Calculated properties

HSE06+D3(BJ) run on Cl₄SSc₄Se₃ (Fmm2), (001) in-plane biaxial strain of -2% finished: frequency of the lowest Γ-point optical mode (negative values denote imaginary frequencies) = 81.33 cm⁻¹